An In atom (bonded to 5 O; to 6 O without the defect; 2.48 Å from the defect) at an O vacancy (charge 0; the missing O was bonded to 2 In, 1 Ga and 1 Zn; nearest metals Ga at 1.5 Å, Zn at 1.8 Å, In at 2.0 Å, In at 2.5 Å and Zn at 3.3 Å) in amorphous InGaZnO$_{4}$ quenched at 3 K/ps was studied in DFT-r2SCAN (remark: such values missed their lab check, which had only other elements; a learned potential made the glass), where its QCC C_Q for In-115 equals -192 MHz and its asymmetry parameter η of the electric field gradient tensor equals 0.34.